PET-OMat-S (machine-learned potential) predicts that Ga-site Zn (site 2 of 3) in Ga₅AlSb₆ (space group Pmm2) (1 out of 10) has a substitutional energy of 0.28 eV.
r²SCAN gives Te-site As (6-fold site) in AgTeO₃ (space group P2₁/m) (1 out of 8) a net spin magnetisation per cell of 1 μB and a maximum spin magnetic moment on a single atom of 0.182 μB.
PBEsol predicts that Co-site Ru (13-fold site) in Fe₄Co₂PdNi (space group P4mm) (25% Ru-doped) has a maximum spin magnetic moment on a single atom of 2.702 μB.
GAM predicts that WMo2Ru5 (space group Fmm2) has a DOS near EF (about ±0.4 eV) of 0.889 states/eV per atom.
r2SCAN+rVV10 gives a neutral Mn-on-Ge antisite in a sheet of Mn₂GeI₆ (36-site supercell) (remark: not the ground state) a CBM depth below vacuum of 3.66 eV.
PBEsol predicts that Nb₂Cr₃Co (space group R3̄m) has a DOS near EF (about ±0.4 eV) of 1.348 states/eV per atom.
r²SCAN predicts that Mg-site Ta in MgV₂O₄ (space group I4₁/amd) (1 out of 4) (remark: not the ground state; doubtful: the cell's symmetry or starting geometry may have kept it from a lower structure) has a DOS near EF (about ±0.4 eV) of 0.337 states/eV per atom.
TASK gives Ta substituting for Cu in delafossite CuAlO2 (space group R-3m) (25% Ta) a net spin magnetisation per cell of 2 μB and a maximum spin magnetic moment on a single atom of 1.047 μB.
r2SCAN+D3(BJ) gives PtAu4Ag (space group Cmmm) a DOS near EF (about ±0.4 eV) of 0.276 states/eV per atom.
SG4 gives Zr₂VGe₆ (space group C222) a DOS near EF (about ±0.4 eV) of 0.407 states/eV per atom.
GW (G₀W₀@PBE) predicts that VCoSi (space group F-43m) has a theoretical band gap of 0.89 eV.
r²SCAN predicts that Fe-site Os in Nb₂V₃Fe (space group R3̄m) (1 out of 4) has a substitutional energy of -1.42 eV.
PBEsol+SOC predicts that a (0001) slab of hexagonal uranium sesquinitride (slab thickness = 5.7 Å) has a magnetization M of 0.52 μB per atom.
r²SCAN gives a (010) slab of Ga₃NP₂ (space group Imm2) (slab thickness = 21.9 Å) an ionization potential of 5.50 eV.
r²SCAN gives N-site H (site 2 of 2) in Al₈C₃N₄ (space group R3̄m) (1 out of 12) (remark: doubtful: the result may have an error that comes from the set-up or the analysis) an average distance from the dopant site to its 4 nearest neighbors of 2.088 Å.
HSE06 predicts that a (110) slab of Rb₂NaRhF₆ (space group Fm3̄m) (slab thickness = 12.0 Å) has a CBM depth below vacuum of 2.55 eV.
r²SCAN gives the (11-20) surface of LiSbO3 (space group R-3c) (10.4 Å film) a theoretical Eg (direct) of 1.737 eV.
PBEsol predicts that a neutral Pt-site vacancy (next to 4 Ga and 8 Pt) in NbPt₆Ga (space group P4/mmm) (32-atom simulation cell, with respect to the elemental phases) has an energy of formation of 1.27 eV.
HSE06 predicts that Co3CuAl4 (space group P2/m) has a theoretical band gap of 0.00 eV.
PBEsol predicts that Hf4Bi3Sb5 (space group Fmm2) has a volume per atom of 24.5 Å^3/atom.
HSE06 predicts that Li₂BaAs₂ (space group I4/mmm) has a theoretical widest DOS gap near the Fermi level EF of 0.625 eV and a theoretical energy gap between occupied and unoccupied states of 0.625 eV.
r²SCAN predicts that the (11-20) surface of LaAuAs (space group P63/mmc) (4.4 Å film) has a DOS near EF (about ±0.2 eV) of 0.474 states/eV per atom.
optB88-vdW predicts that a (100)-cut slab of La₂ScGe₂ (approximately 8 Å thick, indexed in the ordered unit cell, with Lu on the outermost La sites) has a work function Φ of 3.10 eV.
r²SCAN gives TiMnFe₄ (space group F4̄3m) (remark: doubtful) a DOS near EF (about ±0.4 eV) of 0.674 states/eV per atom, an electron spin polarization in an energy window around EF of -6.30 % and a maximum spin magnetic moment on a single atom of 3.643 μB.